At the HSE06 band edges on the r2SCAN+rVV10 line-up level, a polar Pca2_1 Hf0.5Zr0.5O2(001) slab between two ZrN(110) electrodes held at the same potential (8 cation planes thick, ordered alloy, rock-salt ZrN strained to fit the film, abrupt single-domain model, polarization counted from cubic fluorite) (remark: this method missed its lab check; the electrode is strained by up to 6.4%; an electrode reconstructed) shows an electron barrier height for polarization directed away from the interface of 1.45 eV, a φ_Bn at the interface where P points from the film into the electrode of 1.20 eV, a hole SBH at the interface on the tail side of the polarization vector of 4.31 eV and a hole barrier height for polarization directed toward the interface of 4.56 eV. At the r2SCAN + defect scattering theory level, O at a vacancy of Si near Si on Ti's site in pentatitanium trisilicide (P63/mcm) (replacing one 4d Ti atom) (remark: not checked against measurements; only the initial slope, as a whole at.% may add far less; probably only metastable against splitting into two defects) shows a Δρ_0,avg/c in the dilute limit of 121 μΩ cm per at.%, a dρ_0,a/dc (c → 0) of 143 μΩ cm per at.% and a specific residual resistivity along the c axis (dilute limit) of 78.0 μΩ cm per at.%. At the r2SCAN-D4//ωB97X-D3(BJ) level, the gas-phase protolysis Pt(CH3)(NH2)(CO)2 + NH3 → Pt(NH2)2(CO)2 + CH4 (remark: the same calculation in ωB97M-V missed its lab check on transition metals' reaction enthalpies) shows a Δ_rH(298 K) of -5.1 kJ mol⁻¹. According to rev-vdW-DF2//r2SCAN+rVV10, the reaction Hf(NMe2)4* → Hf vacancy + Hf(NMe2)4(g) at a top Hf atom (originally bonded to 6 F) on amorphous HfF4 (1.39 nm² cell) (remark: not checked against measurements; a state may be metastable; one site of one small amorphous model) has an energy cost of releasing the etch product from the surface into the gas phase of 2.06 eV. According to rev-vdW-DF2, solid Re(C10H8N)(CO)3 (C10H8N has SMILES C1=C[N-]C(=C2C=CC=C2)C=C1) (molecular crystal, space group P21/c, 4 formula units per primitive cell) (remark: this method missed its lab check on differences between like compounds; this functional's sublimation energies depend on the pseudopotentials) has a magnitude of the static lattice energy (vibrations neglected) of 121.5 kJ mol⁻¹, an enthalpy change on sublimation at 298 K of 115.8 kJ mol⁻¹, a negative of the intermolecular contribution to the lattice energy (−U_inter) of 126.1 kJ mol⁻¹ and a negative of the intramolecular strain energy in the crystal of -4.6 kJ mol⁻¹. According to transition-state theory with Eckart tunneling on PW6B95-D3(BJ)//ωB97X-D3(BJ), the homogeneous gas reaction in which AlH(CH3)2 and SnCl4 swap ligands to yield AlH(CH3)Cl and Sn(CH3)Cl3 (remark: not checked against measurements; overstated, as the saddle lies below the reactants) has a log10 of the bimolecular rate constant in cm³/(molecule·s) at 100 °C (high-pressure limit) of -14.4, a log10 of the bimolecular rate constant in cm³/(molecule·s) at 200 °C (high-pressure limit) of -14.5, a log10 of the bimolecular rate constant in cm³/(molecule·s) at 300 °C (high-pressure limit) of -14.6 and a log10 of the bimolecular rate constant in cm³/(molecule·s) at 400 °C (high-pressure limit) of -14.5. According to a mean-field microkinetic model on RPBE//rev-vdW-DF2 (worse than guessing on published processes), the Ti(CH3)Cl3/purge/SiH3Cl/purge sequence for thermal ALD of TiSi2 on Si-terminated C49-TiSi2(021) (cell with a < c < b) (doses: 10 Pa for 2 s then 100 Pa for 10 s, with 5 s purges) (remark: this model missed its lab check; the model has no sink for the precursor's carbon, so any that stays limits growth; no growth of TiSi2; that may be false, as this functional puts deposition too far uphill) has a net GPC (Si, 100 °C) of 0.00 atoms/nm², a net GPC (Ti, 100 °C) of 0.00 atoms/nm², a net GPC (Si, 200 °C) of 0.00 atoms/nm², a net GPC (Ti, 200 °C) of 0.00 atoms/nm², a net GPC (Si, 300 °C) of 0.00 atoms/nm² and a net GPC (Ti, 300 °C) of 0.00 atoms/nm². At the r2SCAN level, an O atom (of a hydroxyl; neighbours Zn at 1.94 Å (which has 4 O), Zn at 2.08 Å (4 O), Zn at 2.20 Å (4 O); H at 0.968 Å; 0.97 Å from the defect) at interstitial H (charge +1; as a hydroxyl; nearest metals Zn at 2.3 Å, Zn at 2.4 Å, Zn at 2.4 Å, Zn at 2.6 Å and Ga at 3.6 Å) in a-GaZnO (Ga:Zn = 1:1) (remark: not checked against measurements; a learned potential made the glass; without the cell's charged background, about 0.2 eV higher per unit of positive charge; with the core hole its sign may differ) shows an initial-state oxygen 1s core-electron binding energy minus its mean value in the film without defects of 1.09 eV and a defect-induced initial-state shift in the O 1s binding energy of the same atom of 1.34 eV.